Simulation summary

We ran GGA-PBEsol on the silicon impurity atom on the (111) facet of cubic Cu (Fm-3m) (stepped (557) surface, no reconstruction, close-packed A steps separated by 12.4 Å terraces, one topmost-layer Cu replaced by Si every 7.6 Å along the bottom of the step) (remark: converged only to about 0.04 eV) and found that its change in work function (Φ − Φ_clean) is 0.04 eV.